Computed values

According to HSE, the O 1s core level of Sr2Ti3O8 (C2/m) has a BE relative to the VBM of 526.18 eV.